Si(111), with one H on each top Si atom, etch step (*Si)3Si(CH3) + H2O(g) → (*Si)2Si(CH3)(OH) + *SiH (H2O breaking the Si-Si back bond), 1.15 nm² cell by r2SCAN+rVV10 -> outward dipole moment of the cell at the TS relative to the unreacted surface 0.26 e Å, partial atomic charge (Hirshfeld) of the reacting O in the transition structure -0.14 e, partial atomic charge (Hirshfeld) of the reacting H in the transition structure 0.07 e, change in surface-normal dipole per cell with products adsorbed vs. the pre-reaction surface (outward positive) 0.17 e Å
freestanding (010)-oriented ZrO$_{2}$ thin film 6 cation layers thick, cut from the ferroelectric orthorhombic Pca2_1 phase, 2 Al_Zr (top cation layer) + 1 V_O per 2×1 cell, cell area 54 Å², clean slab, polar axis ∥ [001] by r2SCAN on r2SCAN+rVV10 geometries (remark: the same calculation in r2SCAN+rVV10 missed its lab check; the doped film is only metastable with the dopants in the middle; includes a rearrangement of a face with the dopants in the middle) -> energy change on moving Al from the slab center to the given site (negative if downhill) -0.427 eV per Al
HfOF$_{2}$ in the amorphous phase, ligand transfer F* + BCl3 → Cl* + BFCl2, which hands Cl to a top Hf atom (originally bonded to 6 F), in-plane supercell area: 1.39 nm2 by HSE06-D3(BJ)//r2SCAN+rVV10 (remark: r2SCAN+rVV10 missed its lab check on barriers; a lower path may exist; one site of one small amorphous model; the barrier may be largely the molecule's release from another site) -> activation barrier relative to the adsorbed state 0.60 eV, transition state energy with respect to the separated reactants -0.11 eV, E$_{a}$,rev (from the adsorbed products) 0.62 eV
monoclinic ZrO$_{2}$, substitutional Tc on the Zr site, charge +3, atom: O with 1 Tc at 1.79 Å and 2 Zr at 2.31 to 2.36 Å, 1.8 Å from the defect by r2SCAN ΔSCF (remark: such values missed their lab check; less sure, as charge may have moved towards the hole) -> O 1s core-level shift relative to the same site in the perfect crystal 1.87 eV, O 1s core-level shift with respect to the site-averaged pristine bulk value 1.65 eV, final-state term of the O 1s CLS (referenced to the equivalent site in the defect-free bulk) -0.93 eV
the aqueous cleavage of the Ge-H bond of GeH3-H by HF2⁻ with NH4⁺, 3 further explicit waters, etchant at 1 mol/L, its parts already together, direct path with no adduct by DLPNO-CCSD(T)/CBS//B3LYP-D4 plus ωB97M-V/SMD solvation (remark: this method missed its lab check; the change with temperature is unreliable; ωB97M-V's barriers for Ge and SiGe are far above those from measured etch rates) -> base-10 logarithm of the per-bond Eyring rate in s⁻¹ at 80 °C and a pre-associated etchant concentration of 1 mol L⁻¹ -9.6
amorphous In-Ga-Zn oxide (In:Ga:Zn = 1:4:1), O atom (neighbours Ga at 1.88 Å (which has 4 O), Ga at 1.96 Å (5 O), Ga at 2.02 Å (5 O); 2.61 Å from the defect) at an O vacancy (charge +2; the missing O was bonded to 1 In and 2 Ga; nearest metals In at 1.8 Å, Ga at 2.2 Å, Ga at 2.5 Å, In at 3.2 Å and Ga at 3.5 Å) by LAK ΔSCF on r2SCAN geometries (remark: not checked against measurements; a learned potential made the glass; includes a lasting rearrangement of the glass; without the cell's charged background, about 0.2 eV higher per unit of positive charge) -> O 1s core-level shift (CLS) from the mean O binding energy in the pristine film 0.08 eV
amorphous SiO_x (x = 1.5) in a supercell of composition Si$_{44}$O$_{66}$, reaction Si-Si + H2 → Si-H + H-Si of one molecule with one Si-Si bond, at one 2.41 Å bond picked as typical, with the attacked Si bonded to 4 Si, and the leaving Si to 2 O and 2 Si at angles of 102°, 110° and 118° to the bond by r2SCAN+rVV10 (remark: the glass is a bond-switching model) -> computed E$_{g}$ (Γ point, unreacted cell without the molecule) 3.39 eV, computed zone-centre energy gap of the cell before the neighbouring molecule reacts 3.39 eV, computed gamma-point energy gap of the simulation cell at the TS geometry 3.18 eV, computed E$_{g}$(Γ) of the product cell 3.23 eV
TiO$_{2}$(001) (anatase, hydroxylated, terminal OH at 4.7 nm⁻²), Si atom (in C4H13N2Si; bonded to H and 2 N, and to O of the surface) of the adsorbed product of the step O-H* + SiH(NMe2)3 → O-SiH(NMe2)2* + HNMe2, adsorbed at an areal density of 0.78/nm² by r2SCAN+rVV10 (remark: the real surface's full reconstruction is left out; the product may have lower forms) -> length of the Si–H bond 1.48 Å, smallest bonded Si–N distance 1.70 Å, maximum Si–N bond length 1.76 Å, r(Si_ads–O_surf) 1.64 Å, height above the topmost non-hydrogen atom of the adsorbate-free surface 1.7 Å